Calculated properties

With DFT (r2SCAN), we obtain for Ba3O6RbSb [R-3c] a Sb 5p PDOS per atom integrated over occupied states of 1.1, an occupied Sb 5p band centre relative to the VBM of -3.42 eV, an O 2p PDOS per atom integrated over occupied states of 5.3 and an occupied O 2p band centre relative to the VBM of -1.22 eV.
With DFT (r2SCAN), we obtain for CaCo2Ga [R-3m] a logarithmic derivative of the magnetic moment with respect to volume of 0.65 and a bulk modulus (K) of 71.8 GPa.
With r2SCAN+rVV10, we obtain for Cl5NaRb2Sr [Cmc21] a c-axis hole effective mass of 12 m0 and a mh* (∥ a) of 13 m0.
With DFT (r2SCAN), we obtain for N2NpO2Sr2 [I4/mmm] a minimum neptunium–nitrogen bond distance d_min of 2.09 Å, a minimum neptunium–oxygen bond distance d_min of 2.17 Å and a minimum strontium–oxygen bond distance d_min of 2.43 Å.